Computed values

| Compound | Space group | Method | Remark | Result |
|---|---|---|---|---|
| TiZn$_2$O$_4$ | R-3 | r2SCAN+rVV10, without spin-orbit coupling, over all directions | - | electron effective mass 0.69 m0 |
| Cu$_6$GdLa$_{17}$O$_{36}$ | Cm | r2SCAN+U | the magnetic order is undecided | net spin moment 0.12 Bohr magnetons per atom |
| LaYMgTeSe3 | Pnma | DFT (r2SCAN) | - | ρ 4.60 g cm⁻³; decomposition energy (negative if stable) 56 meV/atom; crystal binding energy relative to isolated atoms 4.68 eV atom⁻¹ |
| (0001) SiH surface | P-3m1 | r2SCAN+rVV10 | - | VBM depth below vacuum 5.31 eV |